Within r2SCAN+D3(BJ), TiF (R-3m) (+2% biaxial strain in the (0001) plane, other dimensions held) is found to have a lowest optical phonon at the zone centre (negative if imaginary) of 151.8 cm⁻¹.

orthorhombic HfGa₅ (Cmmm, No. 65) was studied in HSE06, where its formation energy equals -0.17 eV/atom.

Within PBEsol, monoclinic Sn₅Te (C2/m, No. 12) is found to have a formation energy of -0.03 eV/atom.

tetragonal LiIn₃As₂Te₂ (P4̄m2, No. 115) was studied in r2SCAN, where its volume equals 30.7 Å³/atom.

Within PET-OMAD-S (machine-learned potential), trigonal CGeSi₄ (P3m1, No. 156) is found to have a lowest optical phonon at the zone centre (negative if imaginary) of 62.19 cm⁻¹.

Within MS-PBEl, rhombohedral Ba₂CuZn (R3m, No. 160) (under an applied pressure of 4.5 GPa) is found to have a volume of 28.6 Å³/atom.

tetragonal Cd₄SSe₂Te (P4̄m2, No. 115) was studied in LDA, where its elastic Debye temperature equals 186.2 K.

Within PBEsol, orthorhombic Cs₃AgO₂ (Ibam, No. 72) (remark: without LO-TO splitting) is found to have a highest zone-center phonon of 450 cm-1.

hexagonal diamond Si (P6₃/mmc, No. 194) (+1% axial strain in the [0001] direction) was studied in GFN1-xTB (tight binding), where its energy relative to the unstrained cell equals 1.041 meV/atom and its uniaxial stress, positive in tension equals 1.513 GPa.

tetragonal ScBiSe (I4/mmm, No. 139) was studied in SOGGA11, where its bulk modulus equals 68 GPa.

monoclinic CoRh₃As₄ (Pm, No. 6) was studied in PBEsol, where its bulk modulus equals 180 GPa.

Within HSE06, Mo2Ru (I4/mmm) (on the lattice of Ta2Ru) is found to have a calculated band gap of 0.00 eV.

rhombohedral Mg₃Pb₄S₇ (R3̄m, No. 166) (+1.5% axial strain in the [0001] direction) was studied in r2SCAN, where its volume equals 22.8 Å³/atom.

Au3In4 (R-3m) was studied in PBEsol, where its formation energy equals -0.16 eV/atom.

Zr6Ni2ON (C2/m) was studied in PBEsol, where its volume equals 15.7 Å³/atom.

Li2TiN2 (P-3m1) was studied in r2SCAN+D3(BJ)-ATM (remark: doubtful), where its static dielectric constant equals 127.4.